compound, space group, functional, electron effective mass [m_0]
Ga₄TeSe₂S, "P3m1, no. 156", PBE+D3(BJ), 0.12